| Crystal | Symmetry | Case | Method | E_m for H vacancy migration (ML potential) [eV] |
|---|---|---|---|---|
| V4Sb2H | I4/mmm | ion: H, by: vacancy | the learned potential PET-OMat (on structures that it relaxed and DFT didn't) | 1.17 |